Calculated properties

At the r²SCAN level, TiTaGe2Si2 (F222) (-2.25% uniaxial strain along [100], other dimensions held) shows a density of states N(E) averaged over approximately E_F ± 0.2 eV of 0.257 states/eV per atom, a strain-induced change in total energy of 8.731 meV atom⁻¹ and an applied uniaxial stress (σ > 0 for tension) of -8.332 GPa.
As measured, Si3N4 (amorphous) has an electron mass of 0.5 m_e (film, approximate value). According to PBE+D3(BJ), beta-Si₃N₄ has a CBM effective mass of 0.50 m_e.
According to r2SCAN+rVV10, Ba2TiRuO6 (P4/mmm) (on the lattice of Sr2TiRuO6) (remark: doubtful) has a spin polarisation in the vicinity of the Fermi level of -67.40 % and a largest atomic spin magnetic moment of 1.399 μB.
As measured, unstrained CdGeP2 (chalcopyrite, I-42d) has a band gap of 1.8 eV (298 K). According to HSE06@PBE, chalcopyrite CdGeP₂ (I4̄2d) (uniaxially strained by +0.75% along [100]) has a calculated band gap E_g of 1.5 eV.